DFT results

According to r²SCAN0, wurtzite BP [No. 186] has a calculated widest band gap in the vicinity of the Fermi level of 2.335 eV and a calculated energy gap between occupied and unoccupied states of 2.335 eV. In the lab, BP (zinc blende, F-43m) shows a band gap of 2.0 eV.
According to PBE+D3(BJ), a neutral selenium monovacancy in a sheet of GaSe (36-atom cell) has an E_vac − E_CBM of 4.76 eV.